Ni4Pt2Co (C2/m, #12)
functional: MACE-MPA-0 (machine-learned potential)
formation energy: -0.02 eV atom⁻¹

Al3In2As5 (010) surface (Cm, #8), 4.1 Å film
functional: r2SCAN meta-GGA
valence band maximum below the vacuum level: 5.68 eV

RhCs4O4 (C2/m, #12)
functional: vdW-DF-cx
formation energy: -1.45 eV atom⁻¹

W6SeS3 (Amm2)
functional: r2SCAN+rVV10
average volume per atom: 17.0 Å^3/atom

Ag4Bi3SbO4S4 (I4mm)
functional: r2SCAN+D3(BJ)
harmonic average of the effective mass of holes over crystal directions: 0.507 mₑ

Mn4V2GeSi (P4/mmm, #123), neutral vacant vanadium site (site 1 of 2), 32-atom cell, from the pure elements
functional: DFT (PBEsol)
E_form: 2.82 eV

Ta2WCu (P4/mmm), (110) surface, 6.9 Å film
functional: HSE06 hybrid DFT
electronic DOS in a window of about ±0.2 eV centered on the Fermi energy: 0.606 states/eV per atom

Rb2PtBr2I4 (I4/mmm), Cl substituting for Br, 1 in 8
functional: r2SCAN meta-GGA
ΔE_sub: -0.20 eV

Sn2Pb2Se3Te (Pmmm, #47), neutral vacant tellurium site, 32-atom cell, from the pure elements
functional: HSE06 hybrid DFT
remark: doubtful: it includes the strain energy of another functional's geometry
E_form: 2.05 eV

Ta2SrO6 (010) surface (C2/m, #12), 7.7 Å film
functional: DFT-LDA
calculated energy gap: 3.64 eV
lab value: bulk Ta2SrO6 (phase not stated): band gap 4.4 eV (powder)

NbHf3VC5 (010) surface (Imm2, #44), 9.0 Å film
functional: MGGAC
electronic DOS in a window of about ±0.2 eV centered on the Fermi energy: 0.195 states/eV per atom

Sn3Au2 (10-11) surface (R-3c, #167), 11.7 Å film
functional: r2SCAN meta-GGA
electronic DOS in a window of about ±0.2 eV centered on the Fermi energy: 0.441 states/eV per atom

AuPd4Sc5 (110) surface (P4/mmm, #123), 9.2 Å film
functional: r2SCAN meta-GGA
work function φ: 3.55 eV

Cr2CoSe4 (110) surface (C2/m, #12), 10.2 Å film
functional: r2SCAN meta-GGA
net magnetization: 1.00 μB/atom

Mo6Ta (R-3m, #166)
functional: DFT (PBEsol)
electronic DOS in a window of about ±0.2 eV centered on the Fermi energy: 0.508 states/eV per atom

Al3Ir (P6_3/mmc, #194), substitutional indium impurity at the aluminum site (3-fold site), 16.7% In
functional: r2SCAN meta-GGA
lattice parameter along the a axis: 4.409 Å
unit-cell parameter c: 7.738 Å
mean dopant–neighbour distance over the 3 closest atoms: 2.546 Å
change in cell volume per atom: 6.502 %